Calculated properties

CH3C adlayer on the Ru(0001) surface, surface cell area 1.02 nm²; RPBE//rev-vdW-DF2; adsorbate formation energy averaged over the layer, 9.8 nm⁻², with chemical potentials set by CH4(g) and H2(g): 2.15 eV; adsorbate formation energy averaged over the layer, 10.8 nm⁻², with chemical potentials set by CH4(g) and H2(g): 2.43 eV; adsorbate formation energy averaged over the layer, 11.8 nm⁻², with chemical potentials set by CH4(g) and H2(g): 2.69 eV
CN* on Si-terminated tetragonal MoSi2(112), surface cell area 1.24 nm²; RPBE//rev-vdW-DF2 (remark: not checked against measurements; the surface itself rearranges; at best metastable in rev-vdW-DF2; may be far too high, as forms that rebuild the surface were set aside); average formation energy ΔE_form per adsorbed species at 14.5 adsorbates/nm², with gaseous CH4, NH3 and H2 as references: 3.47 eV